Simulation summary

amorphous HfO2 with 6.7 OH nm⁻² after the reaction O-H* + MoO2Br2 → O-MoO2Br* + HBr, H2 adsorbed, 1.19 nm² supercell
functional: r2SCAN+rVV10
remark: not checked against measurements; one patch of a glass that a learned potential made
molecular adsorption energy (negative if bound): -0.13 eV

clean TiN(100) surface, WCl5 adsorbed on a full inhibitor layer of acetic acid (bound by AcOH → C2H3O2* + ½ H2; 5.6 per nm²), less one molecule per cell,, 1.78 nm² supercell
functional: r2SCAN+rVV10
remark: not checked against measurements
molecular adsorption energy (negative if bound): -2.83 eV

hydroxylated monoclinic ZrO2(-111), with 4.5 bridging OH per nm², carrying the product of Ru(C6H6)(chd) → Ru(C6H6)* + chd, H2 adsorbed, 1.33 nm² supercell
functional: r2SCAN+rVV10
remark: not checked against measurements
molecular adsorption energy (negative if bound): -0.18 eV

Ru(0001), with a quarter layer of O in hcp hollows (2×2), HfCl4 adsorbed on a full inhibitor layer of butanethiol (bound by BuSH → C4H9S* + ½ H2; 5.7 per nm²), less one molecule per cell,, 1.76 nm² cell
functional: rev-vdW-DF2//r2SCAN+rVV10
remark: not checked against measurements; the reference layer relaxed to a lower form
molecular adsorption energy (negative if bound): -0.34 eV

bare cubic TaN(100), distorted, trimethoxy(propyl)silane adsorbed, 1.54 nm² supercell
functional: RPBE//r2SCAN+rVV10
remark: not checked against measurements; a structure isn't fully relaxed; its electronic state is in doubt; the ideal slab's distortion is peculiar to this cell
molecular adsorption energy (negative if bound): -0.54 eV

amorphous SiO2 with 4.1 OH/nm², bis(hexafluoroacetylacetonato)copper adsorbed on a full inhibitor layer of (dimethylamino)trimethylsilane (bound by SiMe3(NMe2) + H* → SiC3H9* + C2H7N; 2.8 per nm²), 1.45 nm² supercell
functional: r2SCAN+rVV10
remark: not checked against measurements; crowded by its periodic images; one patch of a glass that a learned potential made; the slab has a lower form
molecular adsorption energy (negative if bound): -0.87 eV

clean a-Al2O3 surface, bis(ethylbenzene)molybdenum adsorbed, 1.11 nm² supercell
functional: ωB97M-V//r2SCAN+rVV10
remark: not checked against measurements; crowded by its periodic images; includes a rearrangement of the surface; one patch of a glass that a learned potential made
molecular adsorption energy (negative if bound): -1.96 eV

(110)-oriented Mo with a (2×1) superstructure of O in threefold hollows (one O per two surface Mo atoms), tricarbonyl(trimethylenemethane)ruthenium adsorbed on a full inhibitor layer of (dimethylamino)trimethylsilane (bound by SiMe3(NMe2) → SiC3H9* + C2H6N*; 1.1 per nm²), less one molecule per cell,, 1.82 nm² supercell
functional: rev-vdW-DF2//r2SCAN+rVV10
remark: not checked against measurements
molecular adsorption energy (negative if bound): -0.65 eV

a-Si3N4 slab terminated by NH2 (4.3 nm⁻²) and NH (4.3 nm⁻²), bis(ethylcyclopentadienyl)ruthenium adsorbed on a full inhibitor layer of 1,2-ethanedithiol (bound by ethanedithiol + NH2* → C2H5S2* + NH3; 3.4 per nm²), 1.16 nm² supercell
functional: HSE06-D3(BJ)//r2SCAN+rVV10
remark: not checked against measurements; crowded by its periodic images; one patch of a glass that a learned potential made; the reference layer relaxed to a lower form; the slab has a lower form
molecular adsorption energy (negative if bound): -0.81 eV

bare Cu(111), bis(ethylcyclopentadienyl)ruthenium adsorbed on a full inhibitor layer of (dimethylamino)dimethyl(octyl)silane (bound by SiMe2(nOct)(NMe2) → SiC12H28N* + ½ H2; 1.3 per nm²), less one molecule per cell,, 1.48 nm² cell
functional: r2SCAN+rVV10
remark: not checked against measurements
molecular adsorption energy (negative if bound): -1.37 eV

amorphous WO3 with 4.1 OH per nm² (a model of tungsten's native oxide), MoCl5 adsorbed on a full inhibitor layer of ethanol (bound by EtOH + OH* → C2H5O* + H2O; 3.4 per nm²), 1.46 nm² cell
functional: rev-vdW-DF2//r2SCAN+rVV10
remark: not checked against measurements; one patch of a glass that a learned potential made
molecular adsorption energy (negative if bound): -0.86 eV

native cobalt oxide, modelled as wurtzite CoO(0001) with 5.7 bridging OH/nm², tricarbonyl(trimethylenemethane)ruthenium adsorbed on a full inhibitor layer of butylphosphonic acid (bound by BuPO3H2 → PC4H10O3* + H*; 2.8 per nm²), less one molecule per cell,, 1.40 nm² supercell
functional: optB88-vdW//r2SCAN+rVV10
remark: not checked against measurements; this method nearly closes the oxide's gap
molecular adsorption energy (negative if bound): -1.20 eV